First-principles data

β-Si$_3$N$_4$, Ir$_{Si}$, charge +1, atom: Ir with 4 N at 1.84 to 1.98 Å, part of the defect | HSE06 ΔSCF on r2SCAN geometries (remark: such values missed their lab check, which had only other elements; the frozen core may make Ir's shifts too large) | Ir 4f BE shift referenced to the Ir_i defect with charge -3 7.99 eV